Simulation summary

- CsLiHgS2 (Cmme): r2SCAN+rVV10 average Bader charge of Cs 0.82 e, average Bader charge of Li 0.88 e, average Bader charge of Hg 0.38 e, average Bader charge of S -1.04 e
- Cr1 Pd3 Se4 (P$\bar{4}$3m): r2SCAN average Bader charge of Pd 0.08 e, average Bader charge of Cr 1.06 e, average Bader charge of Se -0.33 e
- F12 K6 Rh1 (P$\bar{1}$): r2SCAN average Bader charge of K 0.90 e, average Bader charge of Rh 2.01 e, average Bader charge of F -0.62 e
- Cl6 Cs3 Sn1 (P2$_1$/c): r2SCAN+rVV10 average Bader charge of Cs 0.87 e, average Bader charge of Sn 1.70 e, average Bader charge of Cl -0.72 e
- C$_{11}$H$_{12}$N$_2$O$_2$ (P2$_1$): r2SCAN+rVV10 average Bader charge of C 0.33 e, average Bader charge of H 0.13 e, average Bader charge of O -1.26 e, average Bader charge of N -1.33 e
- Cl5 Cs1 Mn1 Zn1 (C2/c): r2SCAN+U+rVV10 average Bader charge of Cs 0.87 e, average Bader charge of Zn 1.19 e, average Bader charge of Mn 1.47 e, average Bader charge of Cl -0.71 e
- Ba1 O4 Rb2 Th1 (P2/m): r2SCAN average Bader charge of Rb 0.81 e, average Bader charge of Ba 1.50 e, average Bader charge of Th 2.62 e, average Bader charge of O -1.43 e
- Bi2 O2 Se1 (C2/c): r2SCAN+rVV10 average Bader charge of Bi 1.70 e, average Bader charge of O -1.24 e, average Bader charge of Se -0.91 e
- ordered In$_{3.75}$Ga$_{0.25}$Sn (P4/mmm): r2SCAN average Bader charge of In 0.05 e, average Bader charge of Ga -0.11 e, average Bader charge of Sn -0.16 e
- ordered PdIn$_{0.5}$Ga$_{2.5}$ (Immm): r2SCAN average Bader charge of Pd -0.85 e, average Bader charge of In 0.58 e, average Bader charge of Ga 0.22 e
- Al3 Ni2 Pt1 (P4/mmm): r2SCAN average Bader charge of Ni -1.81 e, average Bader charge of Pt -2.16 e, average Bader charge of Al 1.93 e
- In1 O4 Rb2 Rh1 (P$\bar{3}$m1): r2SCAN average Bader charge of Rb 0.82 e, average Bader charge of In 1.88 e, average Bader charge of Rh 1.24 e, average Bader charge of O -1.19 e
- C$_3$H$_5$N$_3$O$_4$S (P$\bar{1}$): r2SCAN+rVV10 average Bader charge of C 1.17 e, average Bader charge of H 0.30 e, average Bader charge of O -1.18 e, average Bader charge of N -1.10 e, average Bader charge of S 3.05 e
- Cu1 Rh2 Zn1 (P4/mmm): r2SCAN average Bader charge of Rh -0.34 e, average Bader charge of Cu 0.20 e, average Bader charge of Zn 0.48 e
- Br6 K2 Sc1 Tl1 (R3): r2SCAN+rVV10 average Bader charge of K 0.86 e, average Bader charge of Tl 0.69 e, average Bader charge of Sc 1.93 e, average Bader charge of Br -0.73 e
- ordered MgIn$_{0.8}$Ga$_{0.2}$ (P4/mmm): r2SCAN average Bader charge of Mg 1.45 e, average Bader charge of In -1.38 e, average Bader charge of Ga -1.72 e